Simulation summary

1. (101) face of alpha-cristobalite SiO$_2$ carrying 4.9 hydroxyls per square nanometre as single silanols, O atom (in C3H8AlO2; bonded to H and Al) of the adsorbed product of the step O-AlMe(OiPr)* + H2O → O-Al(OH)(OiPr)* + CH4 (earlier: AlMe2(OiPr) monomer binds at O-H and loses Me as CH4), adsorption density 0.61 nm⁻²: HSE06 ΔSCF on r2SCAN+rVV10 geometries (remark: not checked against measurements; the product may have lower forms) core-level O 1s binding-energy shift (relative to O bonded to 2 H in gaseous H2O) -2.66 eV
2. amorphous indium gallium zinc oxide with an atomic ratio of In:Ga:Zn = 3:2:1, O atom (neighbours Zn at 1.94 Å (which has 4 O), In at 2.09 Å (5 O), In at 2.10 Å (5 O)), no defects, quench #2: LAK ΔSCF on r2SCAN geometries (remark: not checked against measurements; a learned potential made the glass) core-level O 1s binding-energy shift (relative to its element's mean in the defect-free film) -0.35 eV